Calculated properties

formula & symmetry & system & functional & volume [Å³ per atom] \\
\hline
Ru3Pt & P-6m2 & -0.5% biaxial strain in the (0001) plane & PBEsol & 13.7 \\